At the DFT (LDA) level, polar orthorhombic (Pca21) ZrO2 ((101) film at -2% biaxial strain, uniform polarization reversal with oxygen crossing the cation planes, through Pbcm) (remark: not checked against measurements) shows a switching barrier of 108.2 meV per formula unit and a spontaneous polarization (half the charge switched along c) of 64.0 μC/cm².

According to r2SCAN+rVV10, Hf0.5Zr0.5O2 (polar orthorhombic, No. 29) doped with Sc and P on 3.12% and 3.12% of the cation sites respectively (stress-free, one quasi-random Hf15Zr15ScPO64 cell, lowest unconstrained path found for polarization reversal in 32 formula units) (remark: not checked against measurements) has a switching barrier of 40.2 meV per formula unit.

At the r2SCAN+rVV10 level, wurtzite ZnO with Sn on 4.17% of the cation sites and compensating vacancies on 4.17% of the cation sites (stress-free, one quasi-random Zn44Sn2O48 cell, uniform polarization reversal through the layered hexagonal structure) (remark: not checked against measurements) shows a switching barrier of 58.0 meV per formula unit, an energy of the reversed state relative to the start, with the dopants left in place of 4.7 meV per formula unit and a spontaneous polarization (half the charge switched along c) of 73.6 μC/cm².

At the DFT (LDA) level, Pca2₁ Hf0.5Zr0.5O2 ((011) film at -2% biaxial strain, one quasi-random Hf16Zr16O64 cell, uniform polarization reversal with oxygen crossing the cation planes, through Pbcm) (remark: not checked against measurements) shows a switching barrier of 136.1 meV per formula unit and a spontaneous polarization (half the charge switched along c) of 65.6 μC/cm².

According to DFT (r2SCAN), Mg and Sn co-doped wurtzite AlN (16.7% and 16.7% of cation sites, respectively) (stress-free, one quasi-random Al32Mg8Sn8N48 cell, lowest unconstrained path found for polarization reversal in 48 formula units) (remark: not checked against measurements) has a switching barrier of 71.8 meV per formula unit.

According to r2SCAN+rVV10, Al0.75Sc0.25N (wurtzite), O content 6.25% of anion sites, compensating cation vacancies 2.08% of cation sites ((0001) film at +1% biaxial strain, one quasi-random Al35Sc12N45O3 cell, lowest unconstrained path found for polarization reversal in 48 formula units) (remark: not checked against measurements) has a switching barrier of 63.4 meV per formula unit.

At the DFT-PBEsol level, polar orthorhombic (Pca21) Hf0.75Zr0.25O2 with Ga on 12.5% of the cation sites and compensating vacancies on 3.12% of the O sites (stress-free, one quasi-random Hf21Zr7Ga4O62 cell, uniform polarization reversal with oxygen crossing the cation planes, through Pbcm) (remark: not checked against measurements; includes an atom's hop to another site) shows a switching barrier of 148.2 meV per formula unit, an energy of the reversed state relative to the start, with the dopants left in place of 16.8 meV per formula unit and a spontaneous polarization (half the charge switched along c) of 75.8 μC/cm².

According to DFT (LDA), polar o-ZrO2 with 6.25% of the cations replaced by Sr and 3.12% of the O sites left vacant as compensation ((001) film at 0% biaxial strain, one quasi-random Zr30Sr2O62 cell, uniform polarization reversal with oxygen crossing the cation planes, through Pbcm) (remark: not checked against measurements) has a switching barrier of 122.6 meV per formula unit, an energy of the reversed state relative to the start, with the dopants left in place of 0.0 meV per formula unit and a spontaneous polarization (half the charge switched along c) of 62.7 μC/cm².

At the HSE06 on r2SCAN+rVV10 geometries level, polar o-HfO2 with 6.25% of the cations replaced by In and 1.56% of the O sites left vacant as compensation ((001) film at +2% biaxial strain, one quasi-random Hf30In2O63 cell, uniform polarization reversal with the polar and spacer layers swapping roles) (remark: not checked against measurements; the path passes a structure below both polar states; may be too low, as this method's own top may lie elsewhere) shows a switching barrier of 13.8 meV per formula unit.

At the r2SCAN+rVV10 level, In and Gd co-doped wurtzite AlN (16.7% and 16.7% of cation sites, respectively) (stress-free, one quasi-random Al32In8Gd8N48 cell, lowest unconstrained path found for polarization reversal in 48 formula units) (remark: not checked against measurements) shows a switching barrier of 64.9 meV per formula unit.

At the HSE06 on r2SCAN+rVV10 geometries level, polar orthorhombic Hf0.25Zr0.75O2 (space group 29) with a cation-site Ti fraction of 3.12% (stress-free, one quasi-random Zr24Hf7TiO64 cell, uniform polarization reversal with the polar and spacer layers swapping roles) (remark: not checked against measurements; may be too low, as this method's own top may lie elsewhere; another path to the same state is lower) shows a switching barrier of 40.6 meV per formula unit.

At the DFT (LDA) level, polar o-Hf0.5Zr0.5O2 with 6.25% of the cations replaced by Ba and 3.12% of the O sites left vacant as compensation ((001) film at +2% biaxial strain, one quasi-random Hf15Zr15Ba2O62 cell, lowest unconstrained path found for polarization reversal in 32 formula units) (remark: not checked against measurements) shows a switching barrier of 38.2 meV per formula unit.

At the DFT-PBEsol level, Mg and Ta co-doped wurtzite GaN (8.33% and 4.17% of cation sites, respectively) (stress-free, one quasi-random Ga42Mg4Ta2N48 cell, uniform polarization reversal through the layered hexagonal structure) (remark: not checked against measurements) shows a switching barrier of 371.0 meV per formula unit, an energy of the reversed state relative to the start, with the dopants left in place of 3.1 meV per formula unit and a spontaneous polarization (half the charge switched along c) of 130.4 μC/cm².

According to HSE06 on r2SCAN+rVV10 geometries, HfO2 in the polar orthorhombic (Pca2₁) phase with anion-site N (3.12%) and compensating vacancies on 1.56% of the O sites ((001) film at -2% biaxial strain, Hf32O61N2 cell, uniform polarization reversal with oxygen crossing the cation planes, through Pbcm) (remark: not checked against measurements) has a switching barrier of 174.9 meV per formula unit.

At the DFT (LDA) level, polar o-Hf0.5Zr0.5O2 with 12.5% of the cations replaced by Sc and 3.12% of the O sites left vacant as compensation ((001) film at -2% biaxial strain, one quasi-random Hf14Zr14Sc4O62 cell, uniform polarization reversal through the tetragonal structure) (remark: not checked against measurements; the polar phase is strongly distorted) shows a switching barrier of 18.4 meV per formula unit, an energy of the reversed state relative to the start, with the dopants left in place of 14.6 meV per formula unit and a spontaneous polarization (half the charge switched along c) of 41.0 μC/cm².

At the r2SCAN+rVV10 level, polar o-Hf0.5Zr0.5O2 with 3.12% of the cations replaced by Zn and 1.56% of the O sites left vacant as compensation ((111) film at -2% biaxial strain, one quasi-random Zr16Hf15ZnO63 cell, uniform polarization reversal through the tetragonal structure) (remark: not checked against measurements; the tetragonal structure is distorted) shows a switching barrier of 44.8 meV per formula unit, an energy of the reversed state relative to the start, with the dopants left in place of 13.4 meV per formula unit, a spontaneous polarization (half the charge switched along c) of 52.4 μC/cm² and a spontaneous polarization (normal to the film) of 31.3 μC/cm².